{"formula": "RbAgC2N2", "sg": "#148", "xc": "MS2", "remark": "doubtful: it includes the strain energy of another functional's geometry", "formation energy [eV/atom]": 0.03}
{"formula": "Pt4NiSi5", "sg": "P3m1", "xc": "SevenNet-0 (machine-learned potential)", "formation energy [eV/atom]": -0.53}
{"formula": "NiAgCu2", "sg": "P4mm", "xc": "PBEsol", "formation energy [eV/atom]": 0.11}
{"formula": "Rh2CoNiTi2Al2", "sg": "Cmmm", "xc": "PBEsol", "formation energy [eV/atom]": -0.71}